DFT results

* Ni₂PtCuCo₂Si₆ in Pm, #6, superlattice, 1/1 stacking: r²SCAN density 6.941 g/cm³, mean distance to the nearest neighbour 2.295 Å, lattice constant a 6.535 Å, lattice constant b 3.744 Å, lattice constant c 6.845 Å, β of the conventional cell 108.9 °
* ordered MgSe₀.₅S₀.₅ in Pmc2₁, #26, superlattice, 1/1 stacking: HSE mean distance from S to its 4 nearest neighbours 2.459 Å
* Zn₂Ti₄ON in Amm2, #38, superlattice, 1/1 stacking: SevenNet-0 (machine-learned potential) volume 12.7 Å³ per atom
* ordered In₀.₅Ga₀.₅P₀.₅As₀.₂₅Sb₀.₂₅ in C2, #5, superlattice, 3/3 stacking: GGA-PBEsol volume 25.3 Å³ per atom